RaAc2ZnS5 (I4/mcm) was studied in r2SCAN+rVV10, where its E_f equals -2.2 eV per atom.